First-principles data

r2SCAN+rVV10 gives a surface Zn atom (bonded to 3 O, and to N of the adsorbate; 0.1 Å below the adsorbate-free surface's top heavy atom; one of 2 alike) beside the adsorbed product of the step Sn(NMe2)4 → Sn(NMe2)3* + NMe2* on bare w-ZnO(10$\bar{1}$0) (at a coverage of 0.75/nm²) (remark: the product may have lower forms) a shortest Zn-O bond distance of 1.94 Å, a distance from Zn to its farthest bonded O neighbor of 2.03 Å and an interatomic distance of the Zn-N bond (substrate to adsorbate) of 2.08 Å.